First-principles data

Within DFT (PBEsol), MnFe2Ru [I4/mmm] is found to have a mass density of 10.19 g/cm³, a mean distance to the closest neighbouring atom of 2.488 angstrom, a lattice parameter a of 3.519 angstrom, a cell parameter along the c axis of 7.046 angstrom and an average Ru-site bond length (12 nearest neighbors) of 2.489 angstrom.